optB88-vdW gives the (100) surface plane of potassium tin bromide (K2SnBr4) (#12) (6.2 Å thick film) (remark: doubtful: it includes the strain energy of another functional's geometry) a surface energy per unit area of 0.26 J/m^2.

rMS-RPBEl predicts that the (10-10) surface plane of Mg5Bi intermetallic (#189) (19.2 Å thick film) has a work function φ of 3.34 eV.

r²SCAN gives the neutral Ti vacancy (6-fold site) in barium titanium aluminum oxide (BaTi2AlO6) (#8) (cell size N_atoms = 30) a total magnetic moment per cell of 1 μB.

r²SCAN predicts that a Fe dopant on a Pt site (site 2 of 4) in PtSeTe (#156) (with 25% iron) has a D(E) averaged from about 0.4 eV below to about 0.4 eV above E_F of 0.449 states/eV per atom, a spin polarisation in the vicinity of the Fermi level of -11.20 %, a total magnetic moment per cell of 3.894 μB and a largest atomic spin magnetic moment of 3.414 μB.

r²SCAN gives Te substituting for P in MgCuPI (Pmm2) (25% Te) a lattice parameter a of 3.817 Å, a length of lattice vector b of 4.375 Å, a c of 6.464 Å, an average distance from the dopant site to its 4 nearest neighbors of 2.683 Å and a volume change per atom of 4.616 %.

r2SCAN+D3(BJ)-ATM predicts that a Li dopant on a Zn site in Cu3Zn intermetallic (#139) (1 out of 9) has a substitutional energy of 0.22 eV.

HSE predicts that a thin (100)-oriented layer of Pd2ZnIn2 intermetallic (thickness: approx. 10 Å, indexing: ordered cell, substitution: Tl for outermost In) has a computed E_g of 0.00 eV.

GGA-PBEsol predicts that Hf2CSb (P63/mmc) (remark: without LO-TO splitting) has an ω_max(Γ) of 581 cm-1.

r2SCAN+SOC predicts that a Li dopant on a Ga site (site 1 of 3) in Zr3Ga5 intermetallic (#63) (1 out of 20) has a D(E) averaged from about 0.4 eV below to about 0.4 eV above E_F of 0.376 states/eV per atom.

r2SCAN-L predicts that the (010) surface plane of CdCu2GeS3Te (#8) (15.8 Å thick film) has an electron affinity χ of 4.43 eV.

r²SCAN gives the (11-20) surface plane of lanthanum bismuth sulfide (La3BiS2) (#164) (6.4 Å thick film) a work function φ of 2.83 eV.

SevenNet-l3i5 (machine-learned potential) gives the neutral Zr vacancy (site 1 of 2) in zirconium nitride (Zr4N5) (#12) (27-atom supercell, N-rich conditions) an E_form of 2.29 eV.

r²SCAN predicts that the (10-11) surface plane of Ti2Pd2Sn intermetallic (#166) (11.1 Å thick film) has a D(E) averaged from about 0.2 eV below to about 0.2 eV above E_F of 0.591 states/eV per atom, a spin polarisation in the vicinity of the Fermi level of 32.13 % and a largest atomic spin magnetic moment of 1.261 μB.

r²SCAN gives Mg4HfZrTi2O12 (R3) a CBM effective mass of 4.90 m_0.

HSE gives the (100) surface plane of Ta3Pd intermetallic (#65) (8.6 Å thick film) a work function φ of 4.01 eV.

GGA-PBEsol gives the neutral Pt vacancy (site 4 of 4) in HfMn2Pt9 intermetallic (#123) (cell size N_atoms = 24) a D(E) averaged from about 0.4 eV below to about 0.4 eV above E_F of 0.694 states/eV per atom, a spin polarisation in the vicinity of the Fermi level of 30.56 %, a total magnetic moment per cell of 16.68 μB and a largest atomic spin magnetic moment of 3.846 μB.